DFT results

According to MACE-MPA-0 (machine-learned potential), K2LiAgThO4 in Cm has a minimum optical phonon frequency ω_min at the Γ point (imaginary modes negative) of 69.54 cm⁻¹.